{"compound": "Zn2SiS4", "space_group": "I-42m", "method": "r2SCAN", "enthalpy of formation [eV per atom]": -0.9}
{"compound": "Ni₅Be₄P", "space_group": "C2/m", "method": "r2SCAN", "enthalpy of formation [eV per atom]": -0.4}
{"compound": "Fe₄Pd₃H₃", "space_group": "R3", "method": "r2SCAN", "enthalpy of formation [eV per atom]": 0.0}
{"compound": "Mg₂NiCu₃", "space_group": "R-3m", "method": "r2SCAN", "enthalpy of formation [eV per atom]": -0.1}
{"compound": "KAu₄Si", "space_group": "Cmcm", "method": "r2SCAN", "enthalpy of formation [eV per atom]": -0.2}
{"compound": "AgNiMoF₆", "space_group": "R3", "method": "r2SCAN+U", "enthalpy of formation [eV per atom]": -2.3}
{"compound": "Mn₂Os", "space_group": "Cmcm", "method": "r2SCAN", "enthalpy of formation [eV per atom]": 0.0}
{"compound": "sulvanite-type copper tantalum sulfide", "method": "HSE06", "enthalpy of formation [eV per atom]": -0.8}